When a single Mn atom adsorbed on Ti(0001) is calculated with GGA-PBEsol (remark: the same calculation in r2SCAN+rVV10 missed its lab check on metal adatoms; the program warned about an electronic state; functionals disagree on its spin), the ΔE_ads from the free atom (negative = exothermic) is -3.689 eV. We ran HSE06+D3(BJ)//r²SCAN+rVV10 on an isolated Na adatom on H-terminated Si(100)-(2×1) (one H per dimer atom) (remark: the same calculation in r2SCAN+rVV10 missed its lab check on metal adatoms; may depend on the cell and k-mesh) and found that its ΔE_ads from the free atom (negative = exothermic) is -1.146 eV. When a single Fe adatom on Pd(111) is calculated with RPBE (remark: the same calculation in r2SCAN+rVV10 missed its lab check on metal adatoms; the slab's magnetism may be an artefact), the ΔE_ads from the free atom (negative = exothermic) is -3.506 eV. When a single Co adatom on Ru(0001) with a quarter monolayer of N is calculated with r²SCAN+rVV10 (remark: this method missed its lab check on metal adatoms; the slab's magnetism may be an artefact; the added element's arrangement is assumed), the ΔE_ads from the free atom (negative = exothermic) is -3.727 eV. When an isolated Sb adatom on a 1T-SnS2 monolayer is calculated with HSE06+D3(BJ)//r²SCAN+rVV10 (remark: not checked against measurements; the program warned about an electronic state), the ΔE_ads from the free atom (negative = exothermic) is -0.844 eV. When a single Al adatom on monolayer h-BN under 1.5% of biaxial tension is calculated with HSE06+D3(BJ)//r²SCAN+rVV10 (remark: the same calculation in r2SCAN+rVV10 missed its lab check on metal adatoms), the ΔE_ads from the free atom (negative = exothermic) is -0.425 eV. When an individual copper atom adsorbed on the (111) surface of silver under an equibiaxial compressive strain of 3% is calculated with GGA-PBEsol (remark: the same calculation in r2SCAN+rVV10 missed its lab check on metal adatoms), the ΔE_ads from the free atom (negative = exothermic) is -2.612 eV. When Ge_1 on monolayer MoSe2 is calculated with rev-vdW-DF2 (remark: not checked against measurements; functionals disagree on its spin), the ΔE_ads from the free atom (negative = exothermic) is -1.226 eV. We ran GGA-PBEsol on a single Mg adatom on bare anatase TiO2(101) (remark: the same calculation in r2SCAN+rVV10 missed its lab check on metal adatoms; the adatom is metastable, as it's lower once it enters or rearranges the surface; it lies within the top layers, so is no ordinary adatom) and found that its ΔE_ads from the free atom (negative = exothermic) is -3.082 eV. We ran GGA-PBEsol on an isolated Ir adatom on Al(111) under 1.5% biaxial tensile strain (remark: the same calculation in r2SCAN+rVV10 missed its lab check on metal adatoms; the adatom is metastable, as it's lower once it enters or rearranges the surface; it's partly embedded in the top layer) and found that its ΔE_ads from the free atom (negative = exothermic) is -7.888 eV. We ran r²SCAN+rVV10 on a single Zr atom adsorbed on Mo(100) (remark: this method missed its lab check on metal adatoms; the slab's magnetism may be an artefact) and found that its ΔE_ads from the free atom (negative = exothermic) is -6.459 eV. We ran RPBE on a single Sb adatom on θ-TaN(0001) carrying a complete NH layer on the next N sites (remark: not checked against measurements; an idealized termination) and found that its ΔE_ads from the free atom (negative = exothermic) is -0.173 eV. We ran GGA-PBEsol on an individual tantalum atom adsorbed on the (111) surface of rhodium under an equibiaxial compressive strain of 3% (remark: the same calculation in r2SCAN+rVV10 missed its lab check on metal adatoms) and found that its ΔE_ads from the free atom (negative = exothermic) is -8.390 eV. We ran RPBE on a single Ga atom adsorbed on Ta(110) (remark: the same calculation in r2SCAN+rVV10 missed its lab check on metal adatoms) and found that its ΔE_ads from the free atom (negative = exothermic) is -2.871 eV. We ran r²SCAN+rVV10 on one W adatom on 0.25 ML S/Pt(111) (remark: this method missed its lab check on metal adatoms; the program warned about an electronic state; the added element's arrangement is assumed) and found that its ΔE_ads from the free atom (negative = exothermic) is -6.611 eV. When a single N atom adsorbed on Au(111) is calculated with RPBE (remark: not checked against measurements), the ΔE_ads from the free atom (negative = exothermic) is -2.238 eV.